- the reaction SiH4* → SiH3* + H* on Ni/Si-terminated NiSi(111) precovered with 0.6 iPr-dad per nm², 1.54 nm² cell, iPr-dad: 1,4-diisopropyl-1,4-diazabutadiene: rev-vdW-DF2 (remark: this method missed its lab check on clean surfaces' barriers; the clean surface's cell may differ in width; the clean surface's value is doubtful; it binds differently on the clean surface) energy of the transition state less that on the clean surface, both relative to the gas -0.08 eV
- Rh(acac)(CO)2* → Rh(CO)2* + acac* on Rh(211) with 5.6 Al per nm² preadsorbed, 1.78 nm² cell, acac: acetylacetonate: RPBE//rev-vdW-DF2 (remark: the barrier may be too high, as the path starts above the reactants' lowest state; the clean surface's value is doubtful; further bonds break past the saddle) energy of the transition state less that on the clean surface, both relative to the gas -0.40 eV
- the reaction CoH(PF3)4* → CoH(PF3)3* + PF3* on Co/Si-terminated CoSi(100) precovered with 15.4 Si per nm², 1.56 nm² cell: RPBE//rev-vdW-DF2 (remark: the layer is metastable; a lower path, on which other bonds change too, may exist; it binds differently on the clean surface; the clean surface's cell may differ in width; the clean surface's value is doubtful) energy of the transition state less that on the clean surface, both relative to the gas 0.35 eV
- HCHO(ads) → HCO(ads) + H(ads) on Ru(0001) with 1.3 nm⁻² of preadsorbed 1,5-cyclooctadiene, 1.59 nm² cell, cod: 1,5-cyclooctadiene: optB88-vdW//rev-vdW-DF2 (remark: the same calculation in rev-vdW-DF2 missed its lab check on clean surfaces' barriers; the clean surface's cell may differ in width) energy of the transition state less that on the clean surface, both relative to the gas 0.11 eV
- reaction Co(tmeda)Cl2* → CoCl2* + tmeda* on Si-terminated CoSi2(111) precovered with 8.1 H per nm², 1.49 nm² cell, tmeda: tetramethylethylenediamine: r2SCAN+rVV10//rev-vdW-DF2 (remark: the same calculation in rev-vdW-DF2 missed its lab check on clean surfaces' barriers; the layer has a lower arrangement that the search missed; the clean surface was searched harder than the layer; the clean surface's value is doubtful) energy of the transition state less that on the clean surface, both relative to the gas 0.09 eV
- dissociation of adsorbed SiH4 into adsorbed SiH3 and adsorbed H on the Si-terminated (011) surface of PtSi (b < a < c setting) precovered with 17.7 Pt per nm², simulation cell of 1.58 nm² in the surface plane: optB88-vdW//rev-vdW-DF2 (remark: the same calculation in rev-vdW-DF2 missed its lab check on clean surfaces' barriers; the saddle has no imaginary mode on a rigid slab; it binds differently on the clean surface) energy of the transition state less that on the clean surface, both relative to the gas -0.41 eV
- bond scission in Co(CO)3(NO)* to give Co(CO)2(NO)* and CO* on the CoAl(110) slab terminated by Al and Co and precovered with cobalt at 17.6 atoms/nm², simulation cell of 0.91 nm² in the surface plane: RPBE//rev-vdW-DF2 (remark: may include the slab's own magnetism; only an estimate, as no saddle converged; the clean surface's value is doubtful; further bonds break past the saddle) energy of the transition state less that on the clean surface, both relative to the gas 0.32 eV
- reaction Ir(C2H4)2(Cp)* → Ir(cyclo[CCHCHCHCH])(C2H4)2* + H* on Ir(211) precovered with 7.7 O per nm², simulation cell of 1.82 nm² in the surface plane: RPBE//rev-vdW-DF2 (remark: it binds differently on the clean surface) energy of the transition state less that on the clean surface, both relative to the gas 2.03 eV